Relaxed structures from a DFT study of interstitial F at the In core of the 30° Shockley partial in InP (F-43m)

They can include metastable forms and reference structures, such as a clean host or a free molecule. Learned potentials proposed many of the starting structures, and made any amorphous part.

The defect in the perfect supercell (FIn288P288, charge -1), relaxed in r2SCAN:
577
Lattice="21.7031 -20.4618 0 21.7031 20.4618 0 0 0 16.707" pbc="T T T"
P 21.701 -17.903 0.001
In 24.112 -17.057 0.002
P 16.873 -14.492 0.001
P 24.097 -14.501 0.002
In 26.506 -13.659 0.005
In 19.284 -13.64 0.001
P 12.054 -11.084 -0.001
P 19.279 -11.084 0.001
P 26.483 -11.101 0.007
In 28.887 -10.262 0.022
In 14.464 -10.23 0
In 21.688 -10.232 0.003
P 14.465 -7.673 0
P 21.683 -7.675 0.003
P 28.793 -7.702 0.04
In 9.65 -6.82 0
In 16.874 -6.819 0.001
In 24.088 -6.82 0.006
P 9.65 -4.262 0
P 16.878 -4.261 0
P 24.107 -4.263 0.002
P 38.614 -4.25 0
In 4.835 -3.411 0
In 12.06 -3.409 0
In 19.288 -3.409 0.001
In 26.516 -3.41 0.005
In 33.766 -3.418 0.023
P 4.829 -0.853 0.001
P 12.06 -0.851 0
P 19.291 -0.851 0
P 26.523 -0.854 0.001
P 41.007 -0.843 0.001
In 0.013 0.004 0.001
In 7.24 -0.003 0.001
In 14.47 0.001 0
In 21.702 0 0
In 28.933 0.001 -0.001
In 36.17 0.008 0.007
P 7.236 2.555 0.001
P 14.471 2.56 -0.001
P 21.704 2.557 -0.001
P 28.937 2.557 -0.002
P 36.169 2.562 0.001
In 9.648 3.404 0.003
In 16.883 3.408 0
In 24.115 3.409 0
In 31.347 3.41 -0.001
In 38.581 3.414 0.002
P 9.645 5.965 0.001
P 16.885 5.968 0.001
P 24.117 5.967 -0.001
P 31.348 5.966 -0.001
In 12.06 6.818 0.001
In 19.298 6.818 -0.001
In 26.528 6.82 -0.001
In 33.757 6.822 -0.001
P 19.303 9.378 0
P 26.529 9.377 -0.001
In 21.716 10.231 0.001
In 28.94 10.23 -0.001
P 21.724 12.789 0.001
P 28.944 12.788 -0.001
In 24.135 13.642 -0.001
P 24.127 16.199 0
In 19.324 17.065 0.003
In 31.152 -6.81 0.121
P 14.597 12.791 0.064
In 17.011 13.653 0.051
In 20.496 -17.051 2.089
P 20.487 -14.495 2.09
P 27.727 -14.497 2.089
In 15.669 -13.639 2.089
In 22.897 -13.646 2.092
P 15.667 -11.082 2.089
P 22.886 -11.089 2.093
P 30.134 -11.088 2.091
In 10.85 -10.23 2.088
In 18.077 -10.23 2.09
In 25.293 -10.238 2.1
In 32.542 -10.235 2.088
P 10.853 -7.673 2.087
P 18.075 -7.673 2.09
P 25.263 -7.681 2.108
P 32.553 -7.673 2.071
In 13.262 -6.819 2.088
In 20.483 -6.819 2.092
In 27.653 -6.817 2.142
In 34.966 -6.794 2.082
P 6.037 -4.263 2.089
P 13.264 -4.262 2.088
P 20.492 -4.262 2.09
P 27.724 -4.263 2.094
P 34.983 -4.25 2.098
In 8.447 -3.411 2.089
In 15.674 -3.408 2.089
In 22.902 -3.41 2.092
In 30.137 -3.405 2.091
In 37.402 -3.4 2.088
P 8.445 -0.853 2.09
P 15.675 -0.85 2.088
P 22.907 -0.853 2.089
P 30.142 -0.851 2.087
P 1.215 -0.849 2.09
P 37.383 -0.847 2.088
In 3.626 0.001 2.09
In 10.855 -0.001 2.089
In 18.086 0.001 2.089
In 25.317 0 2.089
In 32.554 0.001 2.087
In 39.797 0.006 2.089
P 3.619 2.558 2.089
P 10.854 2.557 2.09
P 18.088 2.559 2.089
P 25.32 2.557 2.088
P 32.554 2.557 2.087
P 39.787 2.561 2.089
In 6.03 3.407 2.089
In 13.265 3.41 2.088
In 20.499 3.409 2.088
In 27.731 3.41 2.087
In 34.963 3.414 2.089
P 13.264 5.971 2.088
P 20.501 5.967 2.088
P 27.732 5.966 2.087
P 34.962 5.97 2.088
In 8.435 6.813 2.09
In 15.677 6.822 2.087
In 22.913 6.818 2.088
In 30.143 6.82 2.087
P 15.674 9.384 2.082
P 22.916 9.376 2.089
P 30.144 9.377 2.087
In 18.096 10.221 2.089
In 25.328 10.23 2.088
P 18.152 12.78 2.132
P 25.333 12.787 2.089
In 20.553 13.647 2.104
In 27.743 13.641 2.088
P 20.518 16.203 2.092
In 22.928 17.056 2.09
P 21.703 -17.903 4.177
In 24.115 -17.052 4.177
P 16.874 -14.493 4.177
P 24.11 -14.494 4.178
In 19.284 -13.641 4.179
In 26.52 -13.644 4.178
P 12.054 -11.083 4.176
P 19.278 -11.084 4.179
P 26.517 -11.085 4.179
In 14.463 -10.229 4.177
In 21.687 -10.232 4.182
In 28.926 -10.232 4.181
P 14.463 -7.672 4.177
P 21.677 -7.674 4.186
P 28.932 -7.674 4.183
In 9.652 -6.82 4.176
In 16.872 -6.818 4.177
In 24.08 -6.818 4.198
In 31.347 -6.821 4.175
P 9.651 -4.263 4.177
P 16.878 -4.261 4.177
P 24.108 -4.261 4.181
P 31.35 -4.264 4.174
P 38.595 -4.261 4.177
In 4.835 -3.409 4.178
In 12.061 -3.409 4.177
In 19.288 -3.408 4.178
In 26.518 -3.406 4.183
In 33.758 -3.403 4.184
P 4.83 -0.852 4.178
P 12.061 -0.851 4.177
P 19.291 -0.851 4.177
P 26.523 -0.851 4.179
P 41 -0.851 4.176
P 33.761 -0.849 4.175
In 0.006 0.002 4.177
In 7.24 0 4.178
In 14.471 0.002 4.176
In 21.702 0.001 4.177
In 28.934 0.001 4.177
In 36.174 0.004 4.177
P 7.236 2.558 4.178
P 14.47 2.56 4.176
P 21.704 2.558 4.176
P 28.937 2.557 4.176
P 36.17 2.559 4.176
In 9.647 3.409 4.178
In 16.881 3.412 4.176
In 24.115 3.409 4.176
In 31.347 3.411 4.175
In 38.581 3.412 4.178
P 9.644 5.968 4.178
P 16.882 5.971 4.175
P 24.117 5.966 4.176
P 31.347 5.967 4.175
In 12.055 6.819 4.176
In 19.296 6.817 4.177
In 26.528 6.819 4.175
In 33.757 6.822 4.177
P 12.054 9.38 4.171
P 19.298 9.374 4.178
P 26.531 9.376 4.176
In 14.467 10.231 4.173
In 21.712 10.227 4.177
In 28.941 10.23 4.176
P 14.469 12.79 4.163
P 21.734 12.784 4.19
P 28.946 12.787 4.175
In 16.886 13.645 4.18
In 24.141 13.642 4.182
P 24.128 16.199 4.178
In 19.306 17.054 4.177
In 20.497 -17.05 6.265
P 20.493 -14.493 6.265
P 27.729 -14.494 6.266
In 15.669 -13.64 6.265
In 22.903 -13.642 6.266
P 15.665 -11.083 6.265
P 22.9 -11.084 6.266
P 30.139 -11.085 6.265
In 10.85 -10.23 6.265
In 18.074 -10.23 6.266
In 25.31 -10.231 6.267
P 10.853 -7.673 6.265
P 18.07 -7.673 6.268
P 25.313 -7.673 6.269
P 32.557 -7.675 6.259
In 13.261 -6.819 6.265
In 20.476 -6.817 6.271
In 27.725 -6.82 6.272
In 34.97 -6.82 6.257
P 6.039 -4.263 6.265
P 13.264 -4.261 6.265
P 20.492 -4.26 6.267
P 27.729 -4.263 6.267
P 34.973 -4.263 6.261
In 8.448 -3.409 6.265
In 15.674 -3.408 6.266
In 22.902 -3.406 6.268
In 30.139 -3.409 6.264
In 37.385 -3.404 6.263
P 1.211 -0.852 6.264
P 8.446 -0.852 6.265
P 15.675 -0.85 6.265
P 22.907 -0.85 6.266
P 30.143 -0.853 6.264
P 37.382 -0.85 6.263
In 3.623 0 6.265
In 10.856 0 6.265
In 18.086 0.002 6.265
In 25.317 0.001 6.267
In 32.553 0.005 6.263
In 39.795 0.003 6.264
P 3.618 2.558 6.265
P 10.854 2.559 6.265
P 18.087 2.56 6.264
P 25.32 2.557 6.265
P 32.553 2.56 6.264
P 39.789 2.559 6.264
In 6.029 3.409 6.265
In 13.264 3.411 6.264
In 20.499 3.408 6.265
In 27.731 3.41 6.264
In 34.964 3.413 6.264
P 13.263 5.971 6.263
P 20.502 5.965 6.264
P 27.732 5.966 6.264
P 34.962 5.969 6.264
In 8.436 6.818 6.266
In 15.675 6.821 6.263
In 22.913 6.817 6.264
In 30.143 6.82 6.264
P 15.675 9.382 6.261
P 22.916 9.374 6.264
P 30.144 9.377 6.264
In 10.847 10.228 6.262
In 18.09 10.229 6.263
In 25.328 10.228 6.264
P 18.095 12.787 6.261
P 25.342 12.785 6.265
In 20.509 13.643 6.263
In 27.749 13.641 6.265
P 20.509 16.2 6.263
In 22.922 17.053 6.264
In 24.094 -6.818 8.348
In 31.347 -6.819 8.343
P 38.596 -4.26 8.348
In 33.759 -3.401 8.339
P 19.297 9.374 8.348
P 14.475 12.789 8.348
P 21.729 12.785 8.339
In 16.889 13.646 8.342
In 24.137 13.642 8.347
In 19.306 17.055 8.35
P 21.703 -17.903 8.353
In 24.115 -17.052 8.353
P 16.875 -14.493 8.352
P 24.11 -14.494 8.354
In 19.285 -13.64 8.352
In 26.521 -13.643 8.353
P 12.053 -11.083 8.353
P 19.28 -11.083 8.352
P 26.518 -11.085 8.354
In 14.463 -10.229 8.354
In 21.689 -10.23 8.351
In 28.928 -10.233 8.351
P 14.462 -7.672 8.354
P 21.687 -7.673 8.352
P 28.934 -7.674 8.36
In 9.652 -6.82 8.354
In 16.87 -6.817 8.355
P 9.651 -4.263 8.353
P 16.877 -4.26 8.354
P 24.11 -4.262 8.354
P 31.351 -4.262 8.352
In 4.835 -3.409 8.352
In 12.061 -3.409 8.354
In 19.287 -3.407 8.355
In 26.521 -3.409 8.355
P 4.829 -0.852 8.352
P 12.061 -0.851 8.353
P 19.29 -0.85 8.354
P 26.525 -0.853 8.355
P 41 -0.85 8.352
P 33.762 -0.847 8.351
In 0.007 0.002 8.352
In 7.24 0 8.353
In 14.471 0.001 8.353
In 21.701 0.001 8.355
In 28.935 0.001 8.351
In 36.175 0.005 8.35
P 7.236 2.558 8.353
P 14.47 2.56 8.352
P 21.704 2.558 8.354
P 28.937 2.557 8.352
P 36.171 2.56 8.352
In 9.647 3.408 8.353
In 16.881 3.411 8.353
In 24.115 3.409 8.354
In 31.347 3.412 8.352
In 38.582 3.413 8.352
P 9.644 5.968 8.353
P 16.882 5.971 8.351
P 24.117 5.966 8.353
P 31.347 5.968 8.353
In 12.055 6.818 8.351
In 19.296 6.817 8.351
In 26.529 6.819 8.353
In 33.757 6.823 8.352
P 12.055 9.379 8.351
P 26.531 9.376 8.353
In 14.468 10.23 8.35
In 21.711 10.227 8.351
In 28.941 10.23 8.353
P 28.947 12.787 8.354
P 24.127 16.199 8.351
In 20.497 -17.05 10.441
P 20.489 -14.494 10.441
P 27.727 -14.496 10.442
In 15.67 -13.638 10.44
In 22.899 -13.644 10.44
P 15.668 -11.082 10.441
P 22.89 -11.086 10.439
P 30.136 -11.087 10.44
In 10.85 -10.23 10.442
In 18.077 -10.229 10.441
In 25.297 -10.236 10.435
P 10.853 -7.673 10.443
P 18.076 -7.672 10.441
P 25.289 -7.678 10.437
P 32.565 -7.675 10.435
In 13.261 -6.819 10.443
In 20.484 -6.818 10.44
In 27.688 -6.821 10.425
In 34.97 -6.791 10.421
P 6.037 -4.264 10.44
P 13.264 -4.261 10.443
P 20.493 -4.261 10.442
P 27.73 -4.265 10.444
P 34.985 -4.247 10.424
In 8.447 -3.411 10.441
In 15.674 -3.408 10.443
In 22.903 -3.409 10.442
In 30.14 -3.403 10.435
In 37.404 -3.398 10.436
P 8.445 -0.853 10.441
P 22.907 -0.852 10.442
P 1.215 -0.85 10.439
P 15.675 -0.85 10.442
P 30.143 -0.849 10.441
P 37.385 -0.845 10.439
In 3.626 0.001 10.44
In 10.855 -0.002 10.441
In 18.086 0.001 10.442
In 25.317 0.001 10.442
In 32.555 0.004 10.439
In 39.798 0.007 10.44
P 3.618 2.558 10.441
P 10.853 2.557 10.44
P 18.087 2.559 10.44
P 25.32 2.557 10.442
P 32.554 2.559 10.441
P 39.789 2.562 10.44
In 6.029 3.407 10.441
In 13.265 3.408 10.441
In 20.499 3.41 10.442
In 27.731 3.409 10.441
In 34.964 3.416 10.438
P 13.264 5.968 10.438
P 20.5 5.968 10.44
P 27.733 5.966 10.441
P 34.962 5.971 10.44
In 8.435 6.813 10.441
In 15.677 6.82 10.439
In 22.913 6.818 10.441
In 30.143 6.82 10.442
P 15.673 9.382 10.442
P 22.916 9.376 10.439
P 30.144 9.377 10.442
In 10.843 10.224 10.436
In 18.095 10.22 10.438
In 25.328 10.23 10.44
P 18.142 12.78 10.398
P 25.332 12.787 10.439
In 20.546 13.647 10.427
In 27.742 13.641 10.441
P 20.516 16.203 10.436
In 22.927 17.056 10.439
In 31.24 -6.794 12.424
P 21.702 -17.902 12.529
In 24.113 -17.056 12.528
P 16.874 -14.49 12.529
P 24.101 -14.499 12.529
In 26.51 -13.654 12.527
In 19.285 -13.639 12.529
P 12.054 -11.084 12.53
P 19.28 -11.083 12.529
P 26.491 -11.096 12.526
In 28.896 -10.257 12.512
In 14.464 -10.229 12.53
In 21.689 -10.231 12.529
P 14.465 -7.672 12.531
P 21.683 -7.674 12.529
P 28.865 -7.694 12.526
In 9.65 -6.82 12.53
In 16.874 -6.818 12.531
In 24.088 -6.819 12.526
P 9.65 -4.263 12.53
P 16.878 -4.261 12.531
P 24.108 -4.263 12.53
P 31.356 -4.254 12.532
P 38.611 -4.254 12.526
In 4.834 -3.411 12.529
In 12.06 -3.409 12.531
In 19.288 -3.408 12.531
In 26.517 -3.409 12.528
In 33.774 -3.404 12.498
P 4.829 -0.854 12.529
P 12.06 -0.851 12.53
P 19.291 -0.851 12.53
P 26.523 -0.853 12.53
P 33.764 -0.85 12.53
P 41.007 -0.844 12.527
In 0.013 0.004 12.528
In 7.24 -0.003 12.529
In 14.47 0.001 12.531
In 21.702 0 12.53
In 28.933 0.001 12.529
In 36.175 0.013 12.521
P 7.235 2.554 12.529
P 14.47 2.56 12.53
P 21.704 2.558 12.53
P 28.937 2.557 12.53
P 36.17 2.566 12.527
In 9.647 3.404 12.528
In 16.883 3.408 12.529
In 24.115 3.41 12.53
In 31.347 3.41 12.53
In 38.583 3.417 12.527
P 9.643 5.964 12.531
P 16.884 5.968 12.526
P 24.117 5.967 12.53
P 31.348 5.967 12.53
In 12.059 6.811 12.526
In 19.297 6.818 12.529
In 26.528 6.819 12.529
In 33.758 6.822 12.53
P 12.055 9.381 12.529
P 19.302 9.378 12.526
P 26.529 9.377 12.529
In 14.482 10.211 12.547
In 21.716 10.23 12.526
In 28.94 10.23 12.53
P 14.569 12.781 12.455
P 21.724 12.788 12.525
P 28.943 12.788 12.53
In 16.992 13.648 12.479
In 24.135 13.642 12.528
P 24.127 16.199 12.528
In 19.322 17.062 12.525
In 20.505 -17.041 14.618
P 20.491 -14.487 14.618
P 27.693 -14.526 14.62
In 15.669 -13.64 14.618
In 22.901 -13.641 14.619
P 30.036 -11.158 14.621
P 15.668 -11.083 14.619
P 22.89 -11.085 14.619
In 10.851 -10.23 14.618
In 18.077 -10.23 14.619
In 25.297 -10.237 14.62
P 32.005 -7.873 14.638
P 10.853 -7.673 14.618
P 18.076 -7.673 14.619
P 25.28 -7.679 14.618
In 13.262 -6.819 14.619
In 20.484 -6.819 14.62
In 27.675 -6.815 14.62
In 35.679 -6.569 14.611
P 6.036 -4.263 14.618
P 13.264 -4.262 14.619
P 20.493 -4.262 14.619
P 27.722 -4.263 14.62
P 35.031 -4.156 14.614
In 8.447 -3.41 14.619
In 15.674 -3.409 14.619
In 22.903 -3.409 14.619
In 30.13 -3.409 14.619
In 37.462 -3.318 14.617
P 1.21 -0.854 14.618
P 8.444 -0.852 14.619
P 15.675 -0.851 14.619
P 22.907 -0.853 14.619
P 30.141 -0.855 14.617
P 37.406 -0.788 14.617
In 3.621 -0.009 14.618
In 10.855 -0.001 14.619
In 18.086 0.001 14.619
In 25.317 0 14.619
In 32.552 0 14.618
In 39.825 0.032 14.618
P 3.606 2.546 14.619
P 10.853 2.558 14.619
P 18.087 2.559 14.618
P 25.32 2.556 14.618
P 32.554 2.555 14.618
P 39.796 2.581 14.618
In 6.017 3.382 14.619
In 13.264 3.409 14.618
In 20.499 3.409 14.618
In 27.73 3.41 14.618
In 34.964 3.413 14.618
P 13.264 5.971 14.617
P 20.501 5.967 14.617
P 27.732 5.967 14.618
P 34.962 5.969 14.618
In 8.399 6.752 14.621
In 15.681 6.806 14.617
In 22.913 6.82 14.618
In 30.143 6.82 14.618
P 15.7 9.37 14.616
P 22.915 9.378 14.617
P 30.144 9.377 14.618
In 10.748 10.049 14.614
In 18.113 10.234 14.617
In 25.327 10.23 14.617
P 18.119 12.795 14.615
P 25.333 12.788 14.617
In 20.534 13.645 14.616
In 27.742 13.641 14.618
P 20.514 16.202 14.617
In 22.926 17.052 14.618
F 33.609 -7.366 14.842
P 31.346 -4.271 16.702
P 33.76 -0.861 16.703
P 12.057 9.39 16.701
In 14.485 10.222 16.684
